## rhombohedral Cd$_{3}$Zn$_{2}$S$_{2}$Se$_{3}$(11-20) in R3m, #160, thickness t = 8.2 Å
HSE06 hybrid DFT results
EA: 3.8 eV